DD-r2SCAN run on monoclinic hafnia (#14), S dopant on an O site, on the O site with 3 Hf neighbours at a mean 2.08 Å, net spin 0 μB at charge +6 and 1 μB at charge +5, in a metastable form at charge +5 (remark: it has rearranged away from the named sites; the same atoms are lower as another defect; one charge is never the lowest (negative U); an unsure charge correction; such values missed their lab check) finished: vertical emission energy if radiative (electron capture at charge +6) = 1.63 eV, vertical photoionization energy (electron release from charge +5) = 6.16 eV
HISS run on Si (silicon), substitutional Au dopant paired with a substitutional Al dopant, net spin 2 μB at charge 0 and 1 μB at charge -1 (remark: the spin is unsure; such values missed their lab check) finished: vertical emission energy if radiative (electron capture at charge 0) = 0.52 eV, vertical photoionization energy (electron release from charge -1) = 0.85 eV, vertical emission energy if radiative (hole capture at charge -1) = 0.57 eV, vertical photoionization energy (hole release from charge 0) = 0.90 eV
HSE06 run on α-quartz SiO2 (P3221), interstitial Fe, net spin 4 μB at charge +2 and 3 μB at charge +1 (remark: such energies were too low in their lab check) finished: vertical emission energy if radiative (electron capture at charge +2) = 2.90 eV, vertical photoionization energy (electron release from charge +1) = 5.15 eV, vertical emission energy if radiative (hole capture at charge +1) = 2.67 eV, vertical photoionization energy (hole release from charge +2) = 4.93 eV
HSE06 run on 4H-SiC (P63mc), Pt on Si's site, on the hexagonal site of Si, net spin 2 μB at charge 0 and 3 μB at charge -1 (remark: the spin is unsure; such energies were too low in their lab check) finished: vertical emission energy if radiative (electron capture at charge 0) = 1.13 eV, vertical photoionization energy (electron release from charge -1) = 1.73 eV, vertical emission energy if radiative (hole capture at charge -1) = 1.41 eV, vertical photoionization energy (hole release from charge 0) = 2.01 eV
HSE06 run on GaN (gallium(III) nitride), N vacancy paired with a Ca dopant on a Ga site, net spin 0 μB at charge +2 and 1 μB at charge +1 (remark: such energies were too low in their lab check) finished: vertical emission energy if radiative (electron capture at charge +2) = 1.40 eV, vertical photoionization energy (electron release from charge +1) = 3.14 eV, vertical emission energy if radiative (hole capture at charge +1) = 0.08 eV, vertical photoionization energy (hole release from charge +2) = 1.81 eV
HSE06 run on β-silicon nitride (#176), interstitial O paired with interstitial H, net spin 1 μB at charge 0 and 0 μB at charge -1, in a metastable form at charge -1 (remark: one charge is never the lowest (negative U); such energies were too low in their lab check) finished: vertical emission energy if radiative (electron capture at charge 0) = 2.88 eV, vertical photoionization energy (hole release from charge 0) = 2.88 eV